Computed values

When PbGe3Sn8S8Te2Se2 (Cm) is calculated with PET-MAD-S 1.6 (machine-learned potential), the V/N is 26.9 Å3/atom.
When Mg4VO5 (I4/m) is calculated with r2SCAN meta-GGA (remark: not the ground state), the V/N is 9.5 Å3/atom.
We ran r2SCAN meta-GGA on Ti8InPbSn2 (Imm2) and found that its V/N is 18.4 Å3/atom.
We ran PET-OMat-S (machine-learned potential) on MnNi3Ga2 (P-3m1) and found that its V/N is 12.2 Å3/atom.
We ran r2SCAN meta-GGA on RaBe2P2 (I4/mmm) and found that its V/N is 18.9 Å3/atom.
We ran r2SCAN meta-GGA on Sc3InGa4O12 (C2/m) and found that its V/N is 11.1 Å3/atom.
When Al4SnSiSe2 (I-4) is calculated with rSCAN, the V/N is 25.1 Å3/atom.
We ran MACE-MPA-0 (machine-learned potential) on Zr5SeO7 (R3m) (remark: doubtful: it relaxed to a cell whose proportions differ from the given one's by over 8%) and found that its V/N is 14.5 Å3/atom.
We ran HSE06 hybrid DFT on CoNi4Cu2 (C2/m) (remark: doubtful: the cell isn't fully relaxed) and found that its V/N is 11.7 Å3/atom.
When Sc2Pd2Pb (P4/mbm) is calculated with HSEsol+SOC, the V/N is 18.9 Å3/atom.
When CsHgBrCl2 (P21/m) is calculated with r2SCAN meta-GGA, the V/N is 37.5 Å3/atom.
We ran HSE06 hybrid DFT on YPt2Ni3 (P6/mmm) and found that its V/N is 15.8 Å3/atom.